crystal & symmetry & functional & theoretical optical band gap (G0W0-BSE) [eV] & lowest zero-momentum exciton energy E$_X$ (G0W0/BSE) [eV] & theoretical excitonic binding energy entering the optical bandgap [eV] \\
\hline
Ba$_2$CaP$_2$ & P2$_1$/c & G0W0 with the Bethe-Salpeter equation (from r2SCAN) & 2.24 & 2.24 & 0.23 \\